Calculated properties

r2SCAN+SOC run on Bi2Te3 in R3m, hole carriers (remark: The undoped crystal's own electrons and holes change the coefficient by 10 μV/K or more up to 10¹⁸ per cm³ at 300 K, up to 10²⁰ at 600 K and up to 10²⁰ at 900 K, and the second set's often at heavier doping and lower temperature too. Those values, of which some even have their sign reversed, hang on the gap, and on giving electrons and holes the same relaxation time. r2SCAN usually makes a gap too narrow. HSE06 gives these bands a gap of 0.25 eV) finished: maximum S²σ/τ at 300 K = 19 ×10¹⁰ W/(m K² s), maximum S²σ/τ at 600 K = 51 ×10¹⁰ W/(m K² s), maximum S²σ/τ at 900 K = 77 ×10¹⁰ W/(m K² s)